DFT results

Calculations on SiH2CH3 adsorbed on Si-terminated NbSi2(10-12) precovered with 13.7 Si per nm² (1.53 nm² cell) with rev-vdW-DF2 (remark: the layer has a lower arrangement that the search missed) yield a shortest bond from adsorbate Si to surface Si of 2.36 angstrom, a d(C–H) in the adsorbate of 1.10 angstrom, a d(C–Si) in the adsorbate of 1.88 angstrom and a d(Si–H) in the adsorbate of 1.50 angstrom.

With rev-vdW-DF2, we obtain for SiH2Cl adsorbed on (112)-oriented, Si-terminated tetragonal WSi2 after predeposition of 14.5 Si atoms per nm² (surface cell area 1.24 nm²) (remark: the surface itself rearranges; the search may have missed a lower arrangement of the layer) a shortest bond from adsorbate Si to surface Si of 2.35 angstrom, a d(Si–H) in the adsorbate of 1.49 angstrom and a d(Si–Cl) in the adsorbate of 2.08 angstrom.

Calculations on SiH3SiHSiH3 adsorbed on Si-terminated tetragonal MoSi2(112) precovered with 14.5 F per nm² (1.24 nm² cell) with rev-vdW-DF2 (remark: the surface itself rearranges; the layer rearranges into a higher form than its reference, and a lower one may exist; the layer has a lower arrangement that the search missed; may include a further rebuilding of the surface) yield a shortest bond from adsorbate Si to surface Si of 2.41 angstrom, a max. Si-H bond length (adsorbate) of 1.52 angstrom and a longest Si-Si bond length in the adsorbate of 2.36 angstrom.

Calculations on SiH3 adsorbed on the Si-terminated (111) face of C54-type TiSi2 after preadsorption of 6.6 I atoms per nm² (surface cell area 1.36 nm²) with rev-vdW-DF2 (remark: the surface itself rearranges) yield a shortest bond from adsorbate Si to surface Si of 2.42 angstrom, a minimum bond length from adsorbed-species silicon to surface titanium of 2.83 angstrom, a minimum bond length from adsorbed-species hydrogen to surface titanium of 1.88 angstrom and a max. Si-H bond length (adsorbate) of 1.58 angstrom.

Calculations on SiH3SiH2SiH2 adsorbed on Si-terminated Mo3Si(110) precovered with 3.7 N(CH3)2 per nm² (1.35 nm² cell) with rev-vdW-DF2 (remark: the layer rearranges into a higher form than its reference, and a lower one may exist; the search may have missed a lower arrangement of the layer) yield a shortest bond from adsorbate Si to surface Si of 2.30 angstrom, a minimum bond length from adsorbed-species silicon to surface molybdenum of 2.49 angstrom, a minimum bond length from adsorbed-species hydrogen to surface molybdenum of 1.84 angstrom, a max. Si-H bond length (adsorbate) of 1.70 angstrom and a longest Si-Si bond length in the adsorbate of 2.67 angstrom.